Relaxed structures from a DFT study of P on Mg's site in Mg3CdTe4 (P-43m)

They can include metastable forms and reference structures, such as a clean host or a free molecule. Learned potentials proposed many of the starting structures, and made any amorphous part.

A periodic cell (Cd6Mg17PTe24, charge +3), relaxed in r2SCAN+rVV10:
48
Lattice="6.4584 -6.4584 6.4584 6.4584 -6.4584 -6.4584 6.4584 12.9167 0" pbc="T T T"
Te 8.073 1.685 -4.757
Te 11.309 4.77 -4.762
Te 7.907 -4.699 -4.676
Mg 9.737 0.01 -3.35
Mg 9.647 6.441 -3.35
P 6.463 -3.233 -3.202
Mg 12.957 3.122 -3.228
Mg 9.695 -6.493 -3.096
Te 5.001 -4.699 -1.746
Te 7.916 -1.763 -1.747
Te 8.116 4.884 -1.655
Te 11.335 -4.882 -1.599
Te 14.581 -1.661 -1.639
Te 11.267 1.562 -1.65
Te 4.784 1.712 -1.601
Te 14.597 4.735 -1.597
Mg 9.688 3.223 -0.084
Cd 6.583 -6.534 0.031
Cd 13.113 -6.414 -0.025
Mg 9.729 -3.34 0.013
Mg 16.151 -3.235 0.012
Mg 3.182 -3.125 0.015
Cd 12.944 -0.031 -0.034
Cd 19.197 -0.047 -0.024
Cd 6.334 0.066 0.033
Mg 16.143 3.082 0.03
Mg 3.242 3.372 0.02
Cd 6.446 6.477 -0.035
Te 8.126 1.588 1.548
Te 11.246 4.865 1.546
Te 11.233 -1.623 1.556
Te 8.145 8.072 1.565
Te 8.13 -4.863 1.652
Te 4.781 -1.599 1.653
Te 14.484 1.655 1.664
Te 4.898 4.794 1.661
Te 11.482 -8.223 1.789
Mg 6.458 -3.229 3.207
Mg 12.876 -3.128 3.227
Mg 9.713 0.014 3.2
Mg 6.538 3.168 3.225
Mg 12.838 3.281 3.222
Mg 9.668 6.438 3.209
Mg 9.68 -6.428 3.358
Te 4.82 -4.812 4.779
Te 8.106 -1.648 4.774
Te 11.258 1.644 4.818
Te 8.043 -8.043 4.851

A periodic cell (Cd6Mg17PTe24, charge +1), relaxed in r2SCAN+rVV10 with forces of up to 0.11 eV/Å left:
48
Lattice="6.4584 -6.4584 6.4584 6.4584 -6.4584 -6.4584 6.4584 12.9167 0" pbc="T T T"
Te 8.068 -4.828 -4.821
Te 8.096 1.652 -4.809
Te 11.304 4.797 -4.806
Mg 9.7 -0.013 -3.282
Mg 9.696 6.456 -3.276
Mg 9.699 -6.482 -3.193
P 6.484 -3.253 -3.248
Mg 12.933 3.181 -3.225
Te 4.896 -4.792 -1.666
Te 8.035 -1.68 -1.679
Te 8.113 4.843 -1.652
Te 11.311 -4.86 -1.628
Te 14.57 -1.652 -1.643
Te 11.268 1.603 -1.646
Te 4.821 1.661 -1.639
Te 14.589 4.773 -1.628
Cd 6.529 -6.493 -0.004
Cd 13.006 -6.454 -0.013
Mg 9.697 -3.284 -0.018
Mg 3.226 -3.208 -0.004
Mg 16.161 -3.233 -0.003
Cd 6.412 0.016 0.004
Cd 12.926 -0.017 -0.028
Mg 9.686 3.222 -0.029
Mg 16.167 3.161 0.01
Mg 3.245 3.267 0.004
Cd 6.464 6.463 -0.02
Te 8.126 -4.854 1.637
Te 4.821 -1.64 1.637
Te 11.262 -1.643 1.587
Te 8.101 1.613 1.602
Te 14.54 1.628 1.634
Te 4.857 4.809 1.635
Te 11.28 4.836 1.59
Te 8.118 8.083 1.61
Te 11.366 -8.136 1.671
Mg 6.475 -3.247 3.217
Mg 12.914 -3.185 3.213
Mg 9.698 -0.006 3.205
Mg 6.487 3.204 3.225
Mg 12.887 3.23 3.204
Mg 9.688 6.444 3.213
Mg 9.707 -6.472 3.266
Te 4.837 -4.836 4.801
Te 8.111 -1.652 4.8
Te 11.275 1.628 4.81
Te 14.548 4.811 4.811
Cd 12.872 6.417 6.434

A periodic cell (Cd6Mg17PTe24, charge -3), relaxed in r2SCAN+rVV10 with forces of up to 0.15 eV/Å left:
48
Lattice="6.4584 -6.4584 6.4584 6.4584 -6.4584 -6.4584 6.4584 12.9167 0" pbc="T T T"
Cd 6.526 -6.274 -6.374
Te 11.246 -1.614 -4.838
Te 11.229 4.967 -4.842
Te 8.019 -4.645 -4.714
Mg 9.72 -6.385 -3.471
Mg 12.866 3.349 -3.275
Mg 9.561 -0.001 -3.244
Mg 9.743 6.787 -3.228
P 4.465 -4.144 -2.387
Te 8.286 -8.128 -1.779
Te 7.984 -1.72 -1.82
Te 14.577 -1.534 -1.761
Te 8.004 4.892 -1.784
Te 11.306 -4.809 -1.741
Te 11.176 1.744 -1.747
Te 4.883 1.655 -1.617
Te 11.05 6.996 -0.572
Mg 3.373 -3.266 -0.35
Mg 9.651 -3.138 -0.19
Cd 12.841 0.08 -0.178
Cd 6.633 -0.039 -0.092
Mg 9.762 3.505 -0.072
Mg 9.821 -9.634 -0.019
Cd 12.795 -6.514 -0.027
Mg 16.147 -3.115 -0.041
Mg 3.168 3.172 0
Cd 6.503 6.448 0.05
Cd 6.994 -6.77 0.305
Te 14.492 1.66 1.426
Te 14.514 -4.778 1.52
Te 4.886 -1.654 1.491
Te 11.258 -1.578 1.514
Te 8.165 1.742 1.533
Te 8.053 8.247 1.586
Te 11.423 -8.201 1.675
Te 8.353 -4.767 1.7
Te 11.418 4.578 1.907
Mg 9.778 6.551 3.019
Mg 6.503 -3.22 3.129
Mg 12.853 -3.213 3.144
Mg 9.87 -6.559 3.22
Mg 9.702 0.072 3.164
Mg 6.487 3.26 3.16
Mg 13.163 3.078 3.41
Te 4.873 -4.799 4.733
Te 8.119 -1.593 4.756
Te 8.067 -7.924 4.865
Te 11.287 1.613 4.882

A periodic cell (Cd6Mg17PTe24, charge -2, atomic moments summing to 0.5 μB), relaxed in r2SCAN+rVV10:
48
Lattice="6.4584 -6.4584 6.4584 6.4584 -6.4584 -6.4584 6.4584 12.9167 0" pbc="T T T"
Cd 6.584 -6.329 -6.409
Te 11.271 -1.61 -4.853
Te 11.281 4.937 -4.859
Te 7.994 -4.677 -4.703
Mg 9.696 -6.38 -3.417
Mg 12.888 3.304 -3.273
Mg 9.806 6.75 -3.302
Mg 9.565 -0.049 -3.238
P 4.4 -3.929 -2.555
Te 7.965 -1.758 -1.811
Te 8.063 4.907 -1.787
Te 8.249 -8.137 -1.734
Te 11.294 -4.812 -1.711
Te 14.568 -1.571 -1.727
Te 11.204 1.686 -1.75
Te 4.876 1.653 -1.599
Te 11.135 7.209 -0.807
Mg 3.438 -3.191 -0.259
Mg 9.65 -3.138 -0.169
Cd 6.642 -0.037 -0.104
Cd 12.845 0.044 -0.14
Mg 9.702 3.371 -0.099
Mg 9.815 -9.657 0.001
Cd 12.851 -6.487 -0.034
Mg 16.14 -3.144 -0.012
Mg 3.172 3.161 0.038
Cd 6.521 6.458 0.021
Cd 6.993 -6.77 0.343
Te 4.904 -1.615 1.542
Te 11.262 -1.602 1.542
Te 14.472 1.664 1.471
Te 11.415 -8.164 1.649
Te 14.526 -4.788 1.565
Te 8.152 1.711 1.568
Te 8.103 8.236 1.57
Te 8.316 -4.763 1.715
Te 11.352 4.705 1.752
Mg 9.722 6.55 3.119
Mg 9.869 -6.538 3.224
Mg 6.495 -3.211 3.178
Mg 12.872 -3.213 3.178
Mg 9.703 0.039 3.18
Mg 6.463 3.249 3.171
Mg 13.003 3.137 3.32
Te 8.073 -8.009 4.81
Te 4.883 -4.82 4.768
Te 8.132 -1.613 4.785
Te 11.27 1.621 4.87

A periodic cell (Cd6Mg17PTe24, atomic moments summing to 0.5 μB), relaxed in r2SCAN+rVV10:
48
Lattice="6.4584 -6.4584 6.4584 6.4584 -6.4584 -6.4584 6.4584 12.9167 0" pbc="T T T"
Te 8.12 -4.889 -4.914
Te 11.295 4.807 -4.856
Mg 9.677 0.012 -3.292
Mg 12.924 3.209 -3.253
Mg 9.688 6.456 -3.3
Mg 9.69 -6.467 -3.237
P 6.809 -3.573 -2.901
Te 11.274 -4.816 -1.662
Te 14.559 -1.637 -1.663
Te 11.276 1.619 -1.665
Te 4.791 1.654 -1.681
Te 8.118 4.833 -1.661
Te 14.556 4.807 -1.66
Te 8.119 -1.58 -1.585
Te 11.267 8.04 -1.598
Mg 3.212 3.275 -0.052
Mg 9.736 -9.631 0.02
Cd 12.83 -6.498 0.019
Mg 3.214 -3.185 -0.02
Mg 9.705 -3.24 0
Mg 16.139 -3.243 -0.023
Cd 12.924 -0.006 -0.029
Cd 6.388 0.056 -0.009
Mg 9.698 3.226 -0.027
Cd 6.46 6.449 -0.032
Cd 12.946 6.411 0.01
Te 8.105 -4.837 1.614
Te 14.527 -4.828 1.595
Te 4.831 -1.638 1.622
Te 11.296 -1.629 1.621
Te 8.092 1.639 1.603
Te 14.56 1.642 1.59
Te 4.824 4.817 1.611
Te 11.283 4.802 1.63
Te 8.1 8.088 1.592
Te 11.378 -8.189 1.697
Mg 9.744 -6.504 3.138
Mg 6.478 -3.238 3.208
Mg 12.933 -3.225 3.215
Mg 9.682 -0.002 3.198
Mg 6.463 3.227 3.21
Mg 12.926 3.203 3.211
Mg 9.689 6.461 3.199
Te 8.103 -8.083 4.769
Te 4.803 -4.803 4.787
Te 8.065 -1.6 4.795
Te 11.279 1.623 4.802
Cd 12.869 6.433 6.367

A periodic cell (Cd6Mg17PTe24, charge +2, atomic moments summing to 0.6 μB), relaxed in r2SCAN+rVV10:
48
Lattice="6.4584 -6.4584 6.4584 6.4584 -6.4584 -6.4584 6.4584 12.9167 0" pbc="T T T"
Te 8.072 1.663 -4.781
Te 11.294 4.787 -4.783
Te 7.967 -4.75 -4.743
Mg 9.707 -0.007 -3.312
Mg 9.671 6.464 -3.308
P 6.451 -3.227 -3.222
Mg 12.943 3.148 -3.245
Mg 9.683 -6.465 -3.146
Te 4.944 -4.746 -1.701
Te 7.97 -1.712 -1.707
Te 11.274 1.576 -1.658
Te 8.113 4.865 -1.659
Te 11.32 -4.852 -1.624
Te 14.582 -1.652 -1.646
Te 4.786 1.697 -1.61
Te 14.582 4.763 -1.624
Mg 9.693 3.221 -0.071
Cd 6.555 -6.518 0.021
Cd 13.029 -6.432 -0.017
Mg 9.71 -3.301 -0.008
Mg 3.205 -3.151 -0.011
Mg 16.145 -3.238 0.008
Cd 6.361 0.044 0.014
Cd 12.941 -0.025 -0.03
Cd 19.246 -0.029 -0.015
Mg 16.143 3.141 0.02
Mg 3.221 3.328 0.024
Cd 6.452 6.472 -0.037
Te 8.115 -4.84 1.638
Te 4.785 -1.606 1.646
Te 11.248 -1.629 1.571
Te 8.116 1.599 1.561
Te 14.508 1.652 1.65
Te 4.874 4.807 1.645
Te 11.259 4.849 1.567
Te 8.137 8.082 1.569
Te 11.39 -8.155 1.719
Mg 6.454 -3.219 3.216
Mg 12.887 -3.161 3.225
Mg 9.704 0.009 3.199
Mg 6.524 3.195 3.209
Mg 12.865 3.264 3.221
Mg 9.68 6.451 3.205
Mg 9.679 -6.426 3.309
Te 8.056 -8.049 4.835
Te 4.818 -4.809 4.792
Te 8.099 -1.635 4.789
Te 11.263 1.642 4.813

A periodic cell (Cd6Mg17PTe24, charge -1), relaxed in r2SCAN+rVV10:
48
Lattice="6.4584 -6.4584 6.4584 6.4584 -6.4584 -6.4584 6.4584 12.9167 0" pbc="T T T"
Te 7.903 -4.857 -4.836
Te 11.205 -1.527 -4.812
Te 8.086 1.74 -4.799
Te 11.371 4.798 -4.829
P 5.699 -3.696 -3.892
Mg 13.018 3.25 -3.172
Mg 9.698 6.367 -3.217
Mg 9.539 -6.482 -3.132
Mg 9.558 0.008 -3.126
Te 7.909 -1.677 -1.755
Te 11.171 -4.695 -1.721
Te 1.766 -1.746 -1.749
Te 14.553 -1.646 -1.666
Te 11.282 1.653 -1.654
Te 8.049 4.772 -1.614
Te 11.328 7.873 -1.595
Te 4.734 1.724 -1.505
Te 14.766 4.583 -1.479
Cd 12.971 -6.195 -0.16
Mg 9.548 -3.077 -0.082
Cd 6.509 -0.017 -0.056
Cd 6.665 -6.61 -0.019
Mg 3.359 -3.284 -0.04
Mg 16.172 -3.191 0.02
Cd 12.891 -0.018 -0.045
Mg 9.697 3.221 0.012
Cd 6.461 6.472 -0.007
Mg 3.092 3.324 0.092
Mg 10.247 -10.063 0.528
Te 11.29 -7.707 1.486
Te 8.06 -4.752 1.62
Te 11.235 -1.614 1.61
Te 4.748 -1.537 1.63
Te 8.061 1.667 1.64
Te 11.317 4.808 1.625
Te 8.128 8.102 1.598
Te 14.536 1.522 1.66
Mg 9.691 -6.326 3.245
Mg 6.381 -3.173 3.188
Mg 9.668 0.03 3.21
Mg 12.929 3.176 3.192
Mg 6.399 3.296 3.166
Mg 9.696 6.445 3.193
Mg 12.809 -3.221 3.257
Te 8.039 -1.579 4.794
Te 11.269 1.643 4.824
Te 11.35 8.01 4.784
Cd 13.017 6.306 6.313

A periodic cell (Cd6Mg17PTe24, charge -1), relaxed in r2SCAN+rVV10:
48
Lattice="6.4584 -6.4584 6.4584 6.4584 -6.4584 -6.4584 6.4584 12.9167 0" pbc="T T T"
Te 8.063 -4.952 -4.941
Te 11.288 4.805 -4.789
P 7.228 -2.553 -3.748
Mg 9.365 -0.263 -3.414
Mg 9.574 -6.499 -3.211
Mg 12.904 -3.15 -3.22
Mg 12.9 3.188 -3.167
Mg 9.766 6.52 -3.151
Te 4.952 -4.72 -1.758
Te 11.148 1.538 -1.772
Te 11.139 -4.71 -1.734
Te 8.113 4.833 -1.652
Te 8.14 11.203 -1.668
Te 14.547 -1.603 -1.604
Te 4.726 1.762 -1.596
Te 14.549 4.767 -1.533
Te 8.028 -1.442 -1.343
Cd 12.817 -6.306 -0.14
Cd 12.834 0.071 -0.063
Mg 9.694 3.18 -0.055
Cd 12.797 6.511 -0.073
Mg 9.771 9.566 -0.062
Mg 16.149 -3.213 0.023
Cd 6.495 6.498 -0.041
Mg 9.772 -9.718 0.074
Mg 9.61 -3.223 0.063
Cd 6.24 0.158 0.144
Mg 3.063 3.347 0.124
Te 11.447 -8.028 1.622
Te 14.47 -4.777 1.581
Te 11.274 -1.612 1.629
Te 14.559 1.592 1.618
Te 11.26 4.794 1.608
Te 4.858 4.866 1.592
Te 8.095 8.109 1.639
Te 8.094 -4.917 1.661
Te 4.748 -1.67 1.687
Te 8.07 1.695 1.673
Mg 6.48 -3.248 3.208
Mg 12.891 -3.204 3.248
Mg 9.672 0.016 3.214
Mg 12.93 3.217 3.177
Mg 9.672 6.44 3.202
Mg 9.758 -6.479 3.281
Te 8.034 -1.568 4.795
Te 11.275 1.659 4.809
Te 11.286 8.068 4.801
Cd 12.88 6.335 6.368

A periodic cell (Cd6Mg17PTe24, charge -3), relaxed in r2SCAN+rVV10 with forces of up to 0.21 eV/Å left:
48
Lattice="6.4584 -6.4584 6.4584 6.4584 -6.4584 -6.4584 6.4584 12.9167 0" pbc="T T T"
Cd 6.631 -6.489 -6.317
Te 11.077 -1.576 -4.794
Te 11.375 4.79 -4.721
Te 8.06 -4.994 -4.518
Mg 8.38 -0.834 -4.06
Mg 12.845 -3.087 -3.284
Mg 9.727 -6.624 -3.183
Mg 6.356 3.286 -3.112
Mg 9.786 6.428 -3.071
Mg 12.963 3.171 -3.037
Te 11.202 -4.697 -1.733
Te 14.608 -1.606 -1.653
Te 11.176 1.551 -1.729
Te 7.892 -1.772 -1.534
Te 1.757 -1.683 -1.539
Te 4.716 1.748 -1.454
Te 8.07 4.837 -1.535
Te 11.435 7.935 -1.509
Te 8.264 -8.245 -1.432
Cd 13.027 -6.156 -0.303
Cd 12.936 0.135 -0.118
Mg 3.385 -3.382 0.027
Mg 9.651 -3.119 0.007
Cd 6.471 0.027 -0.017
Mg 9.794 3.208 -0.033
Mg 16.202 -3.154 0.065
Cd 6.399 6.434 0.126
Cd 12.993 6.36 0.091
Mg 9.961 -9.718 0.241
Mg 2.763 3.259 0.187
P 13.172 -8.379 0.735
Te 11.391 -1.571 1.551
Te 8.07 1.757 1.624
Te 8.23 -4.893 1.684
Te 14.505 -4.595 1.67
Te 4.914 -1.717 1.692
Te 14.629 1.527 1.679
Te 11.359 4.729 1.744
Te 8.127 8.072 1.718
Te 11.269 -8.614 2.374
Mg 9.884 0.201 3.042
Mg 9.845 -6.462 3.311
Mg 6.628 -3.226 3.28
Mg 13.091 3.199 3.288
Mg 9.813 6.481 3.277
Te 8.409 -1.516 4.509
Te 4.988 -4.854 4.9
Te 11.36 1.703 4.881

A periodic cell (Cd6Mg17PTe24, atomic moments summing to 0.5 μB), relaxed in r2SCAN+rVV10 with forces of up to 0.11 eV/Å left:
48
Lattice="6.4584 -6.4584 6.4584 6.4584 -6.4584 -6.4584 6.4584 12.9167 0" pbc="T T T"
Te 8.003 -4.802 -4.805
Te 11.261 -1.576 -4.778
Te 8.106 1.665 -4.759
Te 11.316 4.826 -4.828
P 5.618 -3.977 -4.002
Mg 9.669 -6.448 -3.156
Mg 12.893 -3.222 -3.236
Mg 12.925 3.199 -3.239
Mg 9.705 6.461 -3.244
Mg 9.591 -0.061 -3.097
Te 7.907 -1.793 -1.802
Te 8.084 4.825 -1.652
Te 4.88 -4.868 -1.605
Te 11.249 -4.778 -1.6
Te 14.552 -1.639 -1.636
Te 11.273 1.633 -1.636
Te 14.596 4.746 -1.618
Te 4.805 1.664 -1.528
Cd 13.017 -6.353 -0.053
Mg 9.602 -3.077 -0.075
Cd 6.59 -0.064 -0.077
Cd 6.594 -6.505 0.04
Mg 3.27 -3.18 0.005
Mg 16.139 -3.217 0.028
Cd 12.918 0.007 -0.004
Mg 9.684 3.242 -0.011
Mg 3.202 3.329 0.037
Cd 6.465 6.451 0.002
Mg 9.78 -9.723 0.071
Te 11.352 -8.019 1.628
Te 8.156 -4.791 1.634
Te 4.814 -1.551 1.633
Te 11.268 -1.615 1.627
Te 14.556 1.635 1.641
Te 8.082 1.658 1.627
Te 11.285 4.852 1.613
Te 8.13 8.102 1.606
Mg 6.433 -3.218 3.182
Mg 9.69 0.036 3.21
Mg 12.881 3.207 3.205
Mg 9.686 6.465 3.234
Mg 9.715 -6.407 3.295
Mg 12.854 -3.225 3.253
Te 4.853 -4.829 4.811
Te 8.082 -1.62 4.784
Te 11.269 1.641 4.846
Te 14.58 4.778 4.767
Cd 12.947 6.405 6.394

A periodic cell (Cd6Mg17PTe24, charge -1), relaxed in r2SCAN+rVV10:
48
Lattice="6.4584 -6.4584 6.4584 6.4584 -6.4584 -6.4584 6.4584 12.9167 0" pbc="T T T"
Te 8.071 -5.037 -4.935
Te 11.285 4.761 -4.782
P 7.219 -2.635 -3.821
Mg 9.519 -0.155 -3.317
Mg 9.62 -6.537 -3.201
Mg 12.926 -3.188 -3.233
Mg 6.437 3.21 -3.194
Mg 12.95 3.186 -3.186
Mg 9.792 6.488 -3.126
Te 4.983 -4.758 -1.741
Te 11.177 -4.744 -1.728
Te 11.235 1.559 -1.716
Te 8.161 11.169 -1.671
Te 14.568 -1.646 -1.605
Te 4.723 1.747 -1.559
Te 8.126 4.796 -1.643
Te 14.575 4.742 -1.529
Te 8.06 -1.49 -1.43
Cd 12.844 -6.352 -0.128
Cd 12.814 6.466 -0.052
Mg 9.794 9.534 -0.063
Mg 16.153 -3.261 0.031
Mg 9.618 -3.247 0.042
Cd 12.881 0.011 -0.027
Mg 9.707 3.164 -0.03
Cd 6.506 6.45 -0.027
Mg 9.777 -9.757 0.073
Cd 6.287 0.095 0.099
Mg 3.024 3.335 0.179
Te 11.434 -8.061 1.607
Te 14.49 -4.822 1.608
Te 11.284 -1.655 1.633
Te 14.586 1.554 1.641
Te 4.861 4.845 1.615
Te 11.28 4.762 1.631
Te 8.117 8.072 1.634
Te 8.119 -4.944 1.659
Te 4.782 -1.702 1.674
Te 8.087 1.646 1.663
Mg 6.494 -3.286 3.203
Mg 9.689 -0.02 3.219
Mg 12.948 3.174 3.193
Mg 9.688 6.414 3.212
Mg 9.78 -6.498 3.292
Te 8.047 -1.605 4.793
Te 11.289 1.619 4.82
Te 11.301 8.036 4.806
Cd 12.876 6.276 6.364

A periodic cell (Cd6Mg17PTe24, charge -1), relaxed in r2SCAN+rVV10:
48
Lattice="6.4584 -6.4584 6.4584 6.4584 -6.4584 -6.4584 6.4584 12.9167 0" pbc="T T T"
Te 8.138 -4.878 -5.006
Te 11.289 4.813 -4.873
Mg 9.668 0.027 -3.288
Mg 12.935 3.222 -3.272
Mg 9.739 6.498 -3.272
Mg 9.537 -6.293 -3.138
P 7.19 -3.835 -2.638
Te 11.349 -4.809 -1.658
Te 14.55 -1.603 -1.665
Te 11.289 1.637 -1.675
Te 4.795 1.661 -1.713
Te 8.116 4.845 -1.69
Te 4.874 -4.873 -1.577
Te 8.117 -1.49 -1.565
Te 14.538 4.789 -1.637
Mg 9.554 -3.335 -0.153
Mg 3.216 3.282 -0.094
Mg 9.749 -9.596 0.048
Mg 3.286 -3.174 -0.022
Mg 16.128 -3.236 -0.046
Cd 6.319 0.037 0.016
Cd 12.872 -0.026 0.006
Mg 9.694 3.238 -0.042
Cd 6.459 6.448 -0.041
Cd 12.93 6.401 0.035
Cd 12.787 -6.545 0.06
Te 14.53 -4.822 1.574
Te 11.227 -1.704 1.563
Te 8.084 1.649 1.575
Te 14.56 1.622 1.586
Te 4.817 4.826 1.603
Te 8.108 8.1 1.563
Te 11.398 -8.234 1.734
Te 8.077 -4.847 1.652
Te 4.751 -1.571 1.709
Te 11.266 4.769 1.667
Mg 9.766 -6.53 3.097
Mg 9.681 -0.019 3.146
Mg 6.453 -3.2 3.199
Mg 12.92 -3.213 3.176
Mg 6.482 3.244 3.193
Mg 12.946 3.188 3.222
Mg 9.687 6.478 3.19
Te 8.123 -8.098 4.767
Te 4.787 -4.788 4.783
Te 8.063 -1.572 4.782
Te 11.267 1.607 4.784
Cd 12.875 6.44 6.34

A periodic cell (Cd6Mg17PTe24, charge -3), relaxed in r2SCAN+rVV10 with forces of up to 0.12 eV/Å left:
48
Lattice="6.4584 -6.4584 6.4584 6.4584 -6.4584 -6.4584 6.4584 12.9167 0" pbc="T T T"
Cd 6.522 -6.275 -6.374
Te 11.253 -1.617 -4.845
Te 11.23 4.97 -4.835
Te 8.017 -4.649 -4.713
Mg 9.71 -6.395 -3.47
Mg 12.87 3.347 -3.276
Mg 9.565 -0.014 -3.246
Mg 9.761 6.815 -3.224
P 4.491 -4.105 -2.415
Te 8.29 -8.139 -1.77
Te 7.993 -1.728 -1.811
Te 14.578 -1.542 -1.761
Te 11.182 1.73 -1.751
Te 8.027 4.9 -1.777
Te 11.295 -4.812 -1.743
Te 4.891 1.653 -1.612
Te 11.061 7.036 -0.593
Mg 3.374 -3.253 -0.382
Mg 9.656 -3.141 -0.176
Cd 12.844 0.07 -0.176
Cd 6.626 -0.057 -0.088
Mg 9.746 3.464 -0.07
Mg 9.822 -9.639 0.002
Cd 12.795 -6.503 -0.032
Mg 16.15 -3.115 -0.033
Mg 3.172 3.163 0.002
Cd 6.51 6.449 0.045
Cd 7 -6.747 0.29
Te 14.482 1.659 1.436
Te 14.519 -4.78 1.525
Te 4.874 -1.661 1.491
Te 11.269 -1.585 1.527
Te 8.158 1.72 1.542
Te 8.056 8.254 1.572
Te 11.432 -8.19 1.675
Te 8.353 -4.763 1.715
Te 11.396 4.6 1.876
Mg 9.761 6.555 3.022
Mg 6.492 -3.22 3.136
Mg 9.873 -6.558 3.224
Mg 12.872 -3.212 3.159
Mg 9.705 0.059 3.173
Mg 6.483 3.251 3.161
Mg 13.125 3.097 3.389
Te 4.861 -4.803 4.74
Te 8.116 -1.6 4.762
Te 8.052 -7.924 4.851
Te 11.283 1.614 4.883

A periodic cell (Cd12Mg35PTe48, charge +3), relaxed in r2SCAN+rVV10 with forces of up to 0.13 eV/Å left:
96
Lattice="6.4584 12.9167 6.4584 6.4584 6.4584 -12.9167 -6.4584 12.9167 -6.4584" pbc="T T T"
Te 1.413 21.131 -17.605
Mg 3.252 19.345 -16.03
Te 1.643 17.671 -14.56
Te 4.777 27.401 -14.532
Mg 3.261 16.117 -12.872
Mg 3.271 22.491 -12.877
Cd 0.188 19.294 -12.823
Te 1.662 14.498 -11.262
Te -1.614 17.753 -11.328
Te 4.814 17.772 -11.283
Te 4.8 24.192 -11.322
Te 8.102 27.437 -11.269
Te 5.043 11.168 -11.161
Te 8.107 14.61 -11.247
Te 1.637 21.04 -11.216
P 6.463 9.695 -9.679
Mg 0.001 16.126 -9.671
Mg 6.465 16.232 -9.679
Mg 6.459 22.617 -9.673
Mg 3.221 25.782 -9.673
Mg 6.453 28.978 -9.68
Mg 3.212 12.936 -9.575
Mg 3.249 19.373 -9.635
Mg -0.007 22.604 -9.599
Te 5.036 8.219 -8.215
Te 7.894 11.16 -8.203
Te 1.604 11.278 -8.097
Te -1.682 14.553 -8.053
Te 4.823 14.609 -8.113
Te 1.617 17.742 -8.088
Te 8.101 17.78 -8.071
Te 4.816 21.047 -8.074
Te 1.628 24.199 -8.058
Te 4.812 27.428 -8.093
Te 8.124 24.204 -8.034
Cd 12.713 19.278 -6.557
Mg 9.65 16.118 -6.483
Mg -3.204 16.245 -6.473
Cd 6.428 19.394 -6.465
Mg 9.657 22.507 -6.471
Mg 3.236 29.051 -6.485
Mg -3.244 9.678 -6.43
Mg 3.201 9.801 -6.43
Cd 0.005 12.951 -6.431
Cd 6.282 13.009 -6.366
Mg 3.228 16.196 -6.436
Cd 0.023 19.401 -6.448
Mg 3.203 22.599 -6.424
Cd 6.43 25.814 -6.432
Te 1.669 8.1 -4.877
Te -1.673 11.328 -4.817
Te 4.822 11.258 -4.771
Te 8.102 14.497 -4.844
Te 1.672 14.55 -4.827
Te -1.606 17.717 -4.809
Te 11.27 17.675 -4.803
Te 4.85 17.754 -4.808
Te 1.616 21.016 -4.781
Te 8.065 21.04 -4.797
Te 4.795 24.204 -4.801
Mg 3.268 6.48 -3.26
Mg -3.193 19.391 -3.335
Mg 9.663 19.358 -3.345
Mg 0.012 9.699 -3.249
Mg 3.236 12.942 -3.186
Mg 0.061 16.142 -3.228
Mg 6.5 16.164 -3.234
Mg 3.229 19.37 -3.227
Mg -0.038 22.591 -3.196
Mg 6.397 22.61 -3.216
Mg 3.201 25.839 -3.225
Te 1.656 4.809 -1.691
Te -1.613 14.566 -1.654
Te -1.624 8.064 -1.625
Te 4.801 8.083 -1.605
Te 1.629 11.285 -1.638
Te 4.861 14.577 -1.641
Te 1.65 17.737 -1.636
Te 8.152 17.802 -1.637
Te 4.795 21.023 -1.624
Te 1.616 24.224 -1.58
Cd 0.205 6.58 -0.108
Mg 3.256 9.74 0.003
Cd 0.026 12.923 0.013
Cd 6.454 12.931 0.006
Mg 3.244 16.143 -0.015
Cd 0.028 19.351 -0.003
Cd 6.441 19.391 -0.023
Te 1.629 14.586 1.63
Te 8.113 14.562 1.62
Te 4.835 17.75 1.611
Te 4.838 11.302 1.655
Mg 3.197 12.922 3.192
Mg 6.464 16.148 3.16
Mg 3.24 19.337 3.227
Te 4.811 14.586 4.776
